Computed values

r2SCAN meta-GGA predicts that Ga3 Li3 O8 Pd1 [R3̄m, #166] has an average partial charge on lithium by Bader partitioning of 0.91 e, an average partial charge on palladium by Bader partitioning of 1.41 e, an average partial charge on gallium by Bader partitioning of 1.96 e and an average partial charge on oxygen by Bader partitioning of -1.25 e.
r2SCAN+rVV10 predicts that Cd3 Cs2 Te4 [Ibam, #72] has a calculated Eg^dir (with SOC) of 1.95 eV. Experimentally, it has a band gap of 2.45 eV (direct).
r2SCAN+U+rVV10 predicts that Ag1 Cs1 I8 Mn2 [R3̄, #148] has a calculated band-gap energy of 0.00 eV.
r2SCAN meta-GGA predicts that N1 O2 Si1 Y1 [Cmcm, #63] has a hole effective mass along the c axis of 0.66 m_e, a hole effective mass along [010] of 2.3 m_e and a hole effective mass along [100] of 3.9 m_e.
r2SCAN meta-GGA gives Ba1 Ca1 Fe1 N2 [C2/m, #12] an electron effective mass at 5° from [101̄] of 1.9 m_e, an electron effective mass along b of 2.1 m_e and an electron effective mass at 24° from [101] of 8.7 m_e.
r2SCAN meta-GGA gives In1 Ni2 Ti2 [P4₂/mnm, #136] an imaginary part of the dielectric constant due to interband transitions at 0.5 eV of 43, an imaginary part of the dielectric constant due to interband transitions at 0.75 eV of 39, an imaginary part of the dielectric constant due to interband transitions at 1 eV of 38, an imaginary part of the dielectric constant due to interband transitions at 1.25 eV of 35, an imaginary part of the dielectric constant due to interband transitions at 1.5 eV of 32 and an imaginary part of the dielectric constant due to interband transitions at 2 eV of 27.
r2SCAN+U+rVV10 gives Br3 Mn1 Na1 [R3̄, #148] an energy above the hull (EAH) of 23 meV/atom and a ρ of 3.89 g cm⁻³.
r2SCAN meta-GGA predicts that Ni2 Pt1 Sc5 [I4/mcm, #140] has a spectral reflectance R(λ) at 450 nm of 46 %, a spectral reflectance R(λ) at 550 nm of 49 %, a spectral reflectance R(λ) at 633 nm of 52 % and a spectral reflectance R(λ) at 650 nm of 53 %.